Mn$_{2}$FeSi (space group F-43m, #216), (110) facet, top layer Mn$_{2}$FeSi, then Mn$_{2}$FeSi | DFT (r2SCAN) | WF 4.74 eV
BaPdSn (space group P2$_{1}$/c, #14), (001) facet, top layer Pd, then BaSn | DFT (r2SCAN) | WF 3.17 eV
BaBi$_{3}$ (space group Pm-3m, #221), (100) facet, top layer a half layer of Bi, then BaBi | r2SCAN+rVV10 | WF 4.09 eV
RbCuPdF$_{5}$ (space group Imma, #74), (011) facet, top layer a half layer of Cu, then RbF$_{2}$ | DFT (r2SCAN) | WF 5.03 eV